Calculated properties

r2SCAN on r2SCAN+rVV10 geometries predicts that intact adsorbed hexafluoroacetylacetone (enol) on clean C54-TiSi<sub>2</sub>(001) (surface concentration Γ = 0.64 nm⁻²) (remark: the thin slab distorts; the surface is metastable, as it has a lower form) has a work function with the adsorbate of 3.91 eV.
r2SCAN on r2SCAN+rVV10 geometries predicts that intact adsorbed Zr(NMe2)4 on Ru(0001)-(2×2) with 0.25 ML of O in hcp sites (surface concentration Γ = 0.99 nm⁻²) has a work function with the adsorbate of 3.85 eV.